revPBE gives 6H-SiC (started as P63mc) a formation energy per atom of -0.2 eV per atom. Experiment gives it a formation enthalpy of -65.2 kJ/mol (6H, 298 K).

PET-OMat-S (machine-learned potential) gives rhombohedral RbGeI₃ a formation energy per atom of -0.9 eV per atom.

PET-OMat-S (machine-learned potential) predicts that Fe3Co2Mn (Cmmm) has a formation energy per atom of 0.0 eV per atom.

DFT (PBEsol) predicts that Cu2CdSiSe4 (I-4) has a formation energy per atom of -0.3 eV per atom.

DFT (LDA) gives orthorhombic ScHf₂NbO₈ (Cmm2, orthorhombic) a formation energy per atom of -3.7 eV per atom.

PBE+D3(BJ) gives hexagonal WTiS₂Te₂ (P-6m2, hexagonal) a formation energy per atom of -0.7 eV per atom.

DFT (PBEsol) predicts that Ag2GaBC2 (P-6m2) (remark: doubtful) has a formation energy per atom of 0.9 eV per atom.

PET-OMat-S (machine-learned potential) gives monoclinic Sn₂Ge₃Se₅ (C2/m, monoclinic) a formation energy per atom of -0.3 eV per atom.

DFT (PBE) gives phenacite-type Ge₃N₄ a formation energy per atom of 0.0 eV per atom. Measurements on Ge3N4 (phase not stated) find a formation enthalpy of -63 kJ/mol.

DFT (r2SCAN) gives hexagonal SiSn (P6₃mc, hexagonal) (remark: doubtful: it includes the strain energy of another functional's geometry) a formation energy per atom of 0.2 eV per atom.

DFT (PBEsol) predicts that orthorhombic PtCo₂Si₆ (Immm, orthorhombic) has a formation energy per atom of -0.5 eV per atom.

DFT (PBE) gives hexagonal CuY₃S₃TeSe (P-6, hexagonal) (remark: doubtful: it includes the strain energy of another functional's geometry) a formation energy per atom of -1.3 eV per atom.